When HfNCl/MoS2 bilayer is calculated with HSE06 with r2SCAN's spin-orbit shift, the calculated band gap E_g of MoS2 is 2.074 eV and the calculated band gap E_g of HfNCl is 3.373 eV.

When MoSTe/PtSeTe bilayer is calculated with HSE06 with r2SCAN's spin-orbit shift, the calculated band gap E_g of PtSeTe is 1.131 eV and the calculated band gap E_g of MoSTe is 1.490 eV.

When WSeTe/PtTeSe bilayer is calculated with HSE06 with r2SCAN's spin-orbit shift (remark: unreliable, as it has next to no gap), the calculated band gap E_g of PtTeSe is 1.131 eV and the calculated band gap E_g of WSeTe is 1.493 eV.

When SnSe on BiOI is calculated with HSE06 with r2SCAN's spin-orbit shift (remark: unreliable, as it has next to no gap), the calculated band gap E_g of BiOI is 2.015 eV and the calculated band gap E_g of SnSe is 1.510 eV.

We ran HSE06 with r2SCAN's spin-orbit shift on phosphorene/PtSeTe bilayer and found that its calculated band gap E_g of PtSeTe is 1.131 eV and its calculated band gap E_g of phosphorene is 1.554 eV.

When WS2/In2Se3-tet bilayer is calculated with HSE06 with r2SCAN's spin-orbit shift, the calculated band gap E_g of In2Se3-tet is 1.504 eV and the calculated band gap E_g of WS2 is 2.044 eV.

We ran HSE06 with r2SCAN's spin-orbit shift on SnSe2 on SnS2 and found that its calculated band gap E_g of SnS2 is 2.457 eV and its calculated band gap E_g of SnSe2 is 1.452 eV.

When HfSe3/SnS2 bilayer is calculated with HSE06 with r2SCAN's spin-orbit shift, the calculated band gap E_g of SnS2 is 2.457 eV and the calculated band gap E_g of HfSe3 is 1.053 eV.

When PdS2/WSSe bilayer is calculated with HSE06 with r2SCAN's spin-orbit shift, the calculated band gap E_g of WSSe is 1.904 eV and the calculated band gap E_g of PdS2 is 2.214 eV.

We ran HSE06 with r2SCAN's spin-orbit shift on ZrNCl on MoSe2 and found that its calculated band gap E_g of MoSe2 is 1.795 eV and its calculated band gap E_g of ZrNCl is 2.881 eV.

When Sb2Te2Se on SiH is calculated with HSE06 with r2SCAN's spin-orbit shift, the calculated band gap E_g of SiH is 2.907 eV and the calculated band gap E_g of Sb2Te2Se is 0.762 eV.

When MoSeS/PdSe2 bilayer is calculated with HSE06 with r2SCAN's spin-orbit shift, the calculated band gap E_g of PdSe2 is 2.252 eV and the calculated band gap E_g of MoSeS is 1.938 eV.

When PdS2/PtSeTe bilayer is calculated with HSE06 with r2SCAN's spin-orbit shift, the calculated band gap E_g of PtSeTe is 1.131 eV and the calculated band gap E_g of PdS2 is 2.214 eV.

We ran HSE06 with r2SCAN's spin-orbit shift on ZnPS3/WSe2 bilayer and found that its calculated band gap E_g of WSe2 is 1.720 eV and its calculated band gap E_g of ZnPS3 is 3.430 eV.

We ran HSE06 with r2SCAN's spin-orbit shift on PtSeTe/HfSeS bilayer (remark: unreliable, as it has next to no gap) and found that its calculated band gap E_g of HfSeS is 1.411 eV and its calculated band gap E_g of PtSeTe is 1.131 eV.

We ran HSE06 with r2SCAN's spin-orbit shift on WSeS/PtTeS bilayer and found that its calculated band gap E_g of PtTeS is 1.230 eV and its calculated band gap E_g of WSeS is 1.904 eV.

When In2Se3-tet on GeS is calculated with HSE06 with r2SCAN's spin-orbit shift, the calculated band gap E_g of GeS is 2.380 eV and the calculated band gap E_g of In2Se3-tet is 1.504 eV.

When MoSeTe/PtSe2 bilayer is calculated with HSE06 with r2SCAN's spin-orbit shift, the calculated band gap E_g of PtSe2 is 1.741 eV and the calculated band gap E_g of MoSeTe is 1.592 eV.

We ran HSE06 with r2SCAN's spin-orbit shift on GaSe/GeSe bilayer and found that its calculated band gap E_g of GeSe is 1.819 eV and its calculated band gap E_g of GaSe is 2.983 eV.

When WSTe on MoTeS is calculated with HSE06 with r2SCAN's spin-orbit shift (remark: unreliable, as it has next to no gap), the calculated band gap E_g of MoTeS is 1.490 eV and the calculated band gap E_g of WSTe is 1.649 eV.

When TeO2 on HfNBr is calculated with HSE06 with r2SCAN's spin-orbit shift, the calculated band gap E_g of HfNBr is 2.972 eV and the calculated band gap E_g of TeO2 is 3.665 eV.

We ran HSE06 with r2SCAN's spin-orbit shift on PtSe2/InSe bilayer and found that its calculated band gap E_g of InSe is 2.388 eV and its calculated band gap E_g of PtSe2 is 1.741 eV.

When PtSeS/In2Se3-tet bilayer is calculated with HSE06 with r2SCAN's spin-orbit shift, the calculated band gap E_g of In2Se3-tet is 1.504 eV and the calculated band gap E_g of PtSeS is 2.111 eV.

We ran HSE06 with r2SCAN's spin-orbit shift on InSe/WSe2 bilayer and found that its calculated band gap E_g of WSe2 is 1.720 eV and its calculated band gap E_g of InSe is 2.388 eV.

We ran HSE06 with r2SCAN's spin-orbit shift on HfSeS/PtSSe bilayer and found that its calculated band gap E_g of PtSSe is 2.111 eV and its calculated band gap E_g of HfSeS is 1.411 eV.

We ran HSE06 with r2SCAN's spin-orbit shift on SnSe2 on ZrSe3 and found that its calculated band gap E_g of ZrSe3 is 1.222 eV and its calculated band gap E_g of SnSe2 is 1.452 eV.

We ran HSE06 with r2SCAN's spin-orbit shift on MoSeS/WTeS bilayer and found that its calculated band gap E_g of WTeS is 1.649 eV and its calculated band gap E_g of MoSeS is 1.938 eV.

We ran HSE06 with r2SCAN's spin-orbit shift on GaSe/Mo0.5W0.5Se2 bilayer and found that its calculated band gap E_g of Mo0.5W0.5Se2 is 1.759 eV and its calculated band gap E_g of GaSe is 2.983 eV.

When PtO2/HfNCl bilayer is calculated with HSE06 with r2SCAN's spin-orbit shift, the calculated band gap E_g of HfNCl is 3.373 eV and the calculated band gap E_g of PtO2 is 3.429 eV.

We ran HSE06 with r2SCAN's spin-orbit shift on GaTe/HgI2 bilayer and found that its calculated band gap E_g of HgI2 is 2.560 eV and its calculated band gap E_g of GaTe is 2.105 eV.

We ran HSE06 with r2SCAN's spin-orbit shift on HfNI/MoSeS bilayer and found that its calculated band gap E_g of MoSeS is 1.938 eV and its calculated band gap E_g of HfNI is 1.367 eV.

When WSTe on PtSTe is calculated with HSE06 with r2SCAN's spin-orbit shift, the calculated band gap E_g of PtSTe is 1.230 eV and the calculated band gap E_g of WSTe is 1.649 eV.